Simulation summary

Calculations on a (101)-oriented surface of tetragonal La$_{2}$CaSe$_{4}$ (I$\bar{4}$2d, No. 122) (top layer half a plane of La, then Se and Ca, from the bulk band edges) with r2SCAN+rVV10 yield an electron affinity (EA) of 2.23 eV.